Calculated properties

Q: What does HSE06 give for Li incorporated on the Zn sublattice (Li_Zn) in Hg₃ZnS₄ (P4̄3m, No. 215)?
A: The charge-state transition level (+1/-1) referenced to the VBM is 0.26 eV and the charge-state transition level (+1/-1) under the CBM is 0.78 eV.

Q: What does r²SCAN+rVV10 with HSE06 band edges give for a Se self-interstitial (Seᵢ) in ScPSe₃S (P1̄, No. 2) (growth conditions most conducive to defect formation) (remark: further charges may be stable)?
A: The formation energy (E_F = E_g/2) is 1.30 eV.

Task: estimate the r²SCAN+rVV10 result for a (101̄1) slab of Na₃InCl₆ (P3̄1c, No. 163) (Cl-terminated, with Na beneath, from the bulk band edges).
Answer: E_vac − E_CBM 3.03 eV

Task: estimate the r²SCAN result for Al and V on each other's sites in AlVO4 (P-1) (charge: 0).
Answer: total energy change on exchanging the positions of two nearby atoms 1.89 eV

Q: What does HSE06 give for an O monovacancy (V_O) in Sm₂Ti₂O₅S₂ (I4/mmm, No. 139) (8g site at (0, 0.5, 0.1)) (remark: further charges may be stable; 4f levels left out)?
A: The charge-state transition level (+2/+1) referenced to the VBM is 1.47 eV, the charge-state transition level (+2/+1) under the CBM is 0.50 eV, the charge-state transition level (+1/0) referenced to the VBM is 1.89 eV and the donor ionization energy (+1/0) is 0.08 eV.

Q: What does r²SCAN with HSE06 band edges give for Al incorporated on the Zn sublattice (Al_Zn) in MgZn₃Se₄ (P4̄3m, No. 215) (growth conditions most conducive to defect formation)?
A: The formation energy in the +1 charge state with the Fermi level at the valence band maximum is -1.73 eV, the formation energy in the 0 charge state with the Fermi level at the valence band maximum is 0.88 eV and the formation energy in the -1 charge state with the Fermi level at the valence band maximum is 4.30 eV.

Q: What does r²SCAN give for a (102) slab of LaPdAsO (P4/nmm, No. 129) (PdO-terminated, with As beneath)?
A: The surface energy γ is 0.70 J m-2.

Task: estimate the r²SCAN with HSE06 band edges result for Al incorporated on the Hf sublattice (Al_Hf) in orthorhombic-I HfO₂.
Answer: ZPL energy for electron capture by the 0 charge state 4.92 eV, relaxation energy for electron capture in charge state 0 0.96 eV, mean phonon energy ħω for electron capture at q = 0 58 meV, S (Huang–Rhys, lower bound) for e⁻ capture at q = 0 16.4, classical barrier for nonradiative electron capture in the 0 charge state 4.10 eV and emission peak energy for radiative electron capture in charge state 0 3.97 eV